DFT results

Task: estimate the HISS + one-dimensional multiphonon theory with HSE06 coupling result for N_O in monoclinic hafnia (on the O site with 4 Hf neighbours at a mean 2.20 Å, net spin 1 μB at charge 0 and 0 μB at charge -1, in a metastable form at charge 0) (remark: one charge is never the lowest (negative U); the host also self-traps holes; other routes probably dominate; depends on where the coupling is taken; such values missed their lab check badly, and real capture can be far faster).
Answer: direct nonradiative multiphonon hole capture cross section at T = 300 K, initial charge state -1 7.4e-17 cm²

Q: What does HSE06 + one-dimensional multiphonon theory give for Nb on Si's site in beta-Si3N4 [P63/m] (net spin 0 μB at charge -3 and 1 μB at charge -4, in a metastable form at charge -3) (remark: one charge is never the lowest (negative U); an unsure charge correction; the repulsion is overstated; such values missed their lab check badly, and real capture can be far faster)?
A: The σ_n(T = 300 K) for direct multiphonon capture of an electron at a defect of charge -3 is 4.7e-23 cm², the σ_n(T = 450 K) for direct multiphonon capture of an electron at a defect of charge -3 is 4.1e-22 cm², the direct multiphonon rate coefficient for electron capture at T = 300 K into the defect with initial charge q = -3 is 6.5e-16 cm³/s and the activation energy of the electron capture cross-section near 300 K, charge state -3 is 0.15 eV.